Task: estimate the harmonic transition-state theory on rev-vdW-DF2 result for the reaction Rh(cod)(Cp)* → Rh(cyclo[CCHCHCHCH])(cod)* + H* on Rh(111) precovered with 7.6 CO per nm² (1.57 nm² cell, cod: 1,5-cyclooctadiene) (remark: this method missed its lab check on clean surfaces' barriers; may be too fast, as any rise to the separated fragments isn't counted).
Answer: log10(k_1/s⁻¹), forward step, T = 200 °C 4.9, log10(k_1/s⁻¹), forward step, T = 300 °C 6.4 and log10(k_1/s⁻¹), forward step, T = 400 °C 7.5

Task: estimate the r2SCAN + T-matrix and Boltzmann transport result for a carbon interstitial defect (C_i) in monoclinic hafnium(IV) oxide (neutral charge state, defect density 1×10²⁰ cm⁻³) (remark: this method missed its lab check; the host's anharmonic force constants fit less well than usual; its structure depends on the supercell's size).
Answer: average inverse relaxation time for phonon-defect scattering at 1.5 THz (force-constant change ΔK only) 2.3 ns⁻¹, average inverse relaxation time for phonon-defect scattering at 2 THz (force-constant change ΔK only) 6.3 ns⁻¹, average inverse relaxation time for phonon-defect scattering at 3 THz (force-constant change ΔK only) 38 ns⁻¹, average inverse relaxation time for phonon-defect scattering at 4 THz (force-constant change ΔK only) 64 ns⁻¹, average inverse relaxation time for phonon-defect scattering at 6 THz (force-constant change ΔK only) 96 ns⁻¹ and average inverse relaxation time for phonon-defect scattering at 8 THz (force-constant change ΔK only) 100 ns⁻¹

Q: What does rev-vdW-DF2 give for an ordered monolayer of the amine C12H27N (R-NH2 → RNH2*, R = dodecyl) on clean Ag(111) single-crystal surface (remark: this kind of calculation missed its lab check; at one density or more, not every molecule is bonded to the surface)?
A: The SAM packing density with the lowest energy per adsorbate (3.97 vs 4.63 vs 5.56) is 5.56 molecules/nm².

Q: What does harmonic transition-state theory on rev-vdW-DF2 give for bond scission in SiH2I2* yielding SiHI2* + H* on Si-terminated Mo3Si(110) after adsorption of an additional 8.9 Si atoms nm⁻² (lateral cell area: 1.35 nm²) (remark: this method missed its lab check on clean surfaces' barriers; an adsorbed state may be short-lived; DFT didn't follow the whole path)?
A: The log10 of the reverse rate coefficient in s⁻¹ per surface site at 300 °C, for unit coverages of the reacting species is 2.7.